Simulation summary

PET-MAD-S 1.6 (machine-learned potential) run on trigonal HfTa3C2As2 (P3m1), neutral C vacancy defect (next to 3 Hf and 3 Ta), supercell size: 32 atoms, reference: pure elements finished: formation energy = 2.6 eV